NiSr6Ba23O30 (P1, No. 1) / PBE0 / ΔH_f -2.56 eV atom⁻¹